Calculations on In8TeSSe6 (space group Cm) (-0.8% biaxial strain in the (100) plane) with PBE+D3(BJ) yield a mh* (harmonic average over directions) of 0.147 m0, a strain energy of 0.888 meV per atom and an avg. in-plane stress (+ = tension) of -0.602 GPa.
With MACE-MPA-0 (machine-learned potential), we obtain for Zn2HfSiO6 (space group R3) a cell volume per atom of 10.3 Å³/atom.
With DFT (PBEsol), we obtain for tungsten titanium oxide (WTiO₄) (space group Cmmm) (+2.4% uniaxial strain along [010], other dimensions held) a density of states within about 0.2 eV of the Fermi energy of 0.593 states/eV per atom, a strain energy of 8.596 meV per atom and a uniaxial stress (tension positive) of 10.63 GPa.
With PET-OMAD-S (machine-learned potential), we obtain for titanium tin sulfide (TiSnS₄) (space group I4̄) (-3% uniaxial strain along [001]) a cell volume per atom of 25.8 Å³/atom.
Calculations on CaPbTi2O6 (space group P4mm) (-1.2% uniaxial strain along [110]) with PET-OMAD-S (machine-learned potential) yield a cell volume per atom of 12.1 Å³/atom.
With DFT (PBEsol), we obtain for potassium silver gallium chloride (K₂AgGaCl₆) (space group Fm3̄m) (-0.5% biaxial strain in the (111) plane) a strain energy of 0.315 meV per atom and an avg. in-plane stress (+ = tension) of -0.206 GPa.
With hybrid DFT (HSE06), we obtain for MoSeTe (space group P-6m2) (+0.75% uniaxial strain along [1-100]) a calculated minimum direct band gap of 1.027 eV.
Calculations on hafnium molybdenum nitride (HfMo₂N₃) (space group P6₃/mmc) with SevenNet-l3i5 (machine-learned potential) yield a compression modulus of 184 GPa.
Calculations on MnPtSb (space group P42/mmc) with revTPSS (remark: doubtful: it includes the strain energy of another functional's geometry) yield a formation energy from the elements of -0.17 eV/atom.
Calculations on chromium tungsten molybdenum nitride (Cr₂WMoN₄) (space group P3m1) with DFT (PBEsol) yield a density of states within about 0.2 eV of the Fermi energy of 0.570 states/eV per atom.
Calculations on LaAgOS (space group P3m1) with DFT (PBE) yield a density ρ of 5.450 g/cc, an avg. NN distance rNN of 2.427 angstrom, a lattice parameter along the a axis of 4.204 angstrom, a lattice constant c of 5.870 angstrom and an avg. NN distance at the S site (3 neighbors) of 2.427 angstrom. As measured, LaAgOS (P4/nmm) has a density of 6.3 g/cm³ (directly measured, not from X-ray cell, measured density).
With HSE06@PBE, we obtain for ordered InP₀.₇₅As₀.₂₅ (space group Amm2) a calculated minimum direct band gap of 0.753 eV.